First-principles data

crystal	space group	case	measured	functional	remark	bulk elastic modulus [GPa]
Li2Nb2SeTe3	P3m1, trigonal	at 4 GPa	-	PBEsol	-	79
Na2TiN2 (sodium titanium nitride)	P-3m1, trigonal	lattice fixed to that of Cu2TiN2	-	PET-MAD-S 1.6 (machine-learned potential)	doubtful: the result may have an error that comes from the set-up or the analysis	95
LiHfCoGe (lithium hafnium cobalt germanide)	F-43m, cubic	-	-	r²SCAN	-	151
H16O4P2Si6	P-1, triclinic	-	-	rVV10	-	13
intermetallic CoPd2	C2/m, monoclinic	in the ferromagnetic phase	-	PBEsol	-	205
SrAu4Sn	F-43m	-	-	PET-OMAD-S (machine-learned potential)	-	96
CuInSTe	R3m, rhombohedral	-	-	HSE06	-	56
InCr4NiSe8 (indium chromium nickel selenide)	F-43m, cubic	-	-	PET-OMat-S (machine-learned potential)	-	66
TiSiP	P4/nmm	-	-	SevenNet-l3i5 (machine-learned potential)	-	153
intermetallic Ru3CuAl4	Cmmm, orthorhombic	-	-	PET-OMat-S (machine-learned potential)	-	170
Na3Ag3As2 (sodium silver arsenide)	R-3m, rhombohedral	-	-	PET-OMat-S (machine-learned potential)	-	30
SnCd3S4 (tin cadmium sulfide)	Pm, monoclinic	-	-	PET-OMat-S (machine-learned potential)	-	34
CaPbY4O8 (calcium lead yttrium oxide)	F-43m, cubic	-	-	PBEsol	-	119
C4H14Br2CoN2O6	P21/c, monoclinic	-	-	PET-OMat-S (machine-learned potential)	-	17
intermetallic Sc3Li4	I4/mmm, tetragonal	-	-	PBEsol	-	29
YPo	P63/mmc	-	-	rev-vdW-DF2	-	55
intermetallic Cr3Sn	Pm-3n, cubic	-	-	LDA	-	233
intermetallic TaMnPd6	P4/mmm, tetragonal	-	-	PBEsol	-	207
CdSSeSn	Pmmn, orthorhombic	lattice fixed to that of SnGeSSe	-	PBEsol	-	73
ScBiRu2O6 (scandium bismuth ruthenium oxide)	C2/m, monoclinic	-	-	MACE-MPA-0 (machine-learned potential)	-	171
RaPtCl6 (radium platinum chloride)	R-3m, rhombohedral	-	-	r²SCAN	-	25
MgZrCoIn	F-43m	-	-	SevenNet-0 (machine-learned potential)	-	114
GeSi	Pnnm, orthorhombic	-	-	GFN1-xTB (tight binding)	-	76
cubic CaSiO3 perovskite	Pm-3m	-	bulk modulus = 246 GPa (perovskite, 298 K, extrapolated to zero pressure (unquenchable phase), K0' fixed at 4, XRD compression)	MACE-MPA-0 (machine-learned potential)	-	225